Computed values

* the gas-phase reaction CH3CH2CHCH2 → CH3CHCHCH2 + H: a collision-limit estimate on ωB97M(2)//PBE0-D3(BJ) with Lindemann falloff (remark: not checked against measurements) decadic logarithm of the maximum rate coefficient in s⁻¹ at 300 °C in 100 Pa of N2 -15.2
* the gas-phase reaction Al(C2H5)Br2 → Al(CH2)Br2 + CH3: a collision-limit estimate on ωB97M(2)//PBE0-D3(BJ) with Lindemann falloff (remark: not checked against measurements) decadic logarithm of the maximum rate coefficient in s⁻¹ at 300 °C in 100 Pa of N2 -13.6
* gas-phase reaction Si3H8 → SiH3SiH2 + SiH3: a collision-limit estimate on ωB97M(2)//PBE0-D3(BJ) with Lindemann falloff (remark: not checked against measurements) decadic logarithm of the maximum rate coefficient in s⁻¹ at 300 °C in 100 Pa of N2 -10.0
* gas-phase reaction Al(N(CH3)2)Cl2 → Al(N(CH3)2)Cl + Cl: a collision-limit estimate on r²SCAN-D4//PBE0-D3(BJ) with Lindemann falloff (remark: not checked against measurements) decadic logarithm of the maximum rate coefficient in s⁻¹ at 300 °C in 100 Pa of N2 -27.0
* gas-phase reaction SiI3N(CH3)2 → SiI3NCH3 + CH3: a collision-limit estimate on ωB97M-V//PBE0-D3(BJ) with Lindemann falloff (remark: not checked against measurements; a structure keeps a stray imaginary mode) decadic logarithm of the maximum rate coefficient in s⁻¹ at 300 °C in 100 Pa of N2 -13.4
* gas-phase reaction CH3C(O)CHCO → OCCHCO + CH3: a collision-limit estimate on CCSD(T)//PBE0-D3(BJ) with Lindemann falloff (remark: not checked against measurements) decadic logarithm of the maximum rate coefficient in s⁻¹ at 300 °C in 100 Pa of N2 -13.3
* the gas-phase reaction AlF2I → AlFI + F: a collision-limit estimate on ωB97M(2)//PBE0-D3(BJ) with Lindemann falloff (remark: not checked against measurements) decadic logarithm of the maximum rate coefficient in s⁻¹ at 300 °C in 100 Pa of N2 -42.8
* gas-phase reaction Al(Me-amd)I2 → Al(CH3)I2 + CH3NCNCH3, Me-amd: N,N'-dimethylacetamidinate: transition-state theory on CCSD(T)//PBE0-D3(BJ) with Lindemann falloff (remark: the same calculation in ωB97M-V missed its lab check on main-group rates; the saddle lies below the separated products; a bond opens before this saddle, over an unknown barrier) decadic logarithm of the maximum rate coefficient in s⁻¹ at 300 °C in 100 Pa of N2 -10.2
* gas-phase reaction Ru(chd)(CO)3 → Ru(chd)(CO)2 + CO, chd: 1,3-cyclohexadiene: a collision-limit estimate on ωB97M-V//PBE0-D3(BJ) with Lindemann falloff (remark: not checked against measurements) decadic logarithm of the maximum rate coefficient in s⁻¹ at 300 °C in 100 Pa of N2 4.0
* gas-phase reaction SiCl2 → SiCl + Cl: a collision-limit estimate on CCSD(T)//PBE0-D3(BJ) with Lindemann falloff (remark: not checked against measurements) decadic logarithm of the maximum rate coefficient in s⁻¹ at 300 °C in 100 Pa of N2 -28.6
* gas-phase reaction HfCl4 → HfCl3 + Cl: a collision-limit estimate on PBE0-D3(BJ) with Lindemann falloff (remark: not checked against measurements) decadic logarithm of the maximum rate coefficient in s⁻¹ at 300 °C in 100 Pa of N2 -28.4
* gas-phase reaction CH3CH(OH)CH2NCH2 → CH3CHOH + CH2NCH2: a collision-limit estimate on ωB97M-V//PBE0-D3(BJ) with Lindemann falloff (remark: not checked against measurements) decadic logarithm of the maximum rate coefficient in s⁻¹ at 300 °C in 100 Pa of N2 -8.5